{"formula": "TiCuGa2", "sg": "P4/mmm", "xc": "a learned potential, quasi-harmonic to first order, on a structure that the potential relaxed and DFT didn't", "MLIP-predicted c-axis CTE at 300 K [×10⁻⁶ K⁻¹]": 11.9}
{"formula": "NaAuSe", "sg": "Pnma", "xc": "HSE06", "calculated band gap [eV]": 1.97}
{"formula": "I3Cl", "sg": "Pmmn", "xc": "r2SCAN+rVV10 with independent particles and HSE06's gap", "IPA optical dielectric constant": 6.80, "polarization anisotropy of the absorption onset [eV]": 0.29, "theoretical maximum solar cell efficiency for a film 500 nm thick [%]": 13.7, "α(589 nm) [per μm]": 0.00}
{"formula": "ThRhBi", "sg": "F-43m", "xc": "r2SCAN", "net magnetic moment μ [μB/atom]": 0.00}